Crystal, Space group, System, Functional, Remark, Calculated band gap [eV], experimental value
tetragonal barium peroxide (BaO2), I4/mmm, at the lattice parameters of SrO2, hybrid DFT (HSE06), -, 4.12, -
BiSb3Se3Te3, -, two-dimensional structure, DFT (LDA), -, 0.77, -
rhombohedral CuNiCo3, R3m, "ε_[0001] = -1.6%, uniaxial", DFT-PBEsol, -, 0.00, -
NiC6, P6/mmm, -, DFT (LDA), -, 0.00, -
tetragonal TiZr2HfO8, I-42m, -, rSCAN, -, 3.88, -
tetragonal BiLaCs, I4/mmm, -, DFT-PBE, -, 0.00, -
rhombohedral Ta2LiNaO6, R32, "+4.5% [1-100] uniaxial strain, lateral dimensions fixed", HSE06@PBE, -, 4.55, -
rhombohedral CuCo3WTa, R3m, under biaxial strain of +0.5% in the (0001) plane, DFT-PBE, -, 0.00, -
orthorhombic Mo2WNi, Cmm2, "ε_[100] = -1.6%, uniaxial", DFT-PBE, -, 0.00, -
AlSb, F-43m, -, PBE0, -, 2.48, band gap = 1.62 eV (zincblende)
cubic Cr2FeSe4, Fd-3m, at the lattice parameters of FeCr2S4, hybrid DFT (HSE06), -, 0.00, -
orthorhombic PbSiGe6, Amm2, "ε_[010] = +0.8%, uniaxial", SCAN, -, 0.00, -
NaLiFe2P2, P4mm, "+1% biaxial strain in the (001) plane, other dimensions held", DFT-PBE, -, 0.00, -
trigonal AlGa3P4, P3m1, -, HSE06@PBE, -, 2.18, -
monoclinic Zn4MgCaAs4, P2/m, -, mBJ, -, 0.78, -
tetragonal Fe4CdP4S, I4/mmm, -, DFT-PBEsol, -, 0.00, -
trigonal HfW3Se6Te2, P3m1, -, DFT (LDA), -, 0.00, -
monoclinic SnSi2GeO8, C2, -, DFT (LDA), -, 3.30, -
rhombohedral AlNaSSe, R3m, at the lattice parameters of AgAlSSe, DFT-PBE, -, 1.19, -
SnGe5S3Se3, -, two-dimensional structure, HSEsol, "doubtful: the k-points may have missed a band edge, or a crossing of bands", 1.64, -
Si4GeC3, P-43m, -0.5% uniaxial strain along [111], DFT-PBEsol, -, 0.00, -
β-silicon nitride, P63/m, input structure in space group P63/m, mBJ, -, 5.71, Si3N4 (amorphous): band gap = 5.0 eV (approximate value)
monoclinic Ga2ZnLi, P2/m, at the lattice parameters of LiCdGa2, DFT-PBEsol, -, 0.00, -
zinc-blende ZnS, F-43m, -, DFT (r2SCAN), -, 2.72, band gap = 3.6 eV (sphalerite)